Computed values

Formula & Symmetry & Functional & Calculated band gap [eV] \\
\hline
Cu$_4$Ge & P4/nbm & r²SCAN & 0.00 \\
Bi$_2$In$_3$Ba & C2/m & HISS & 0.00 \\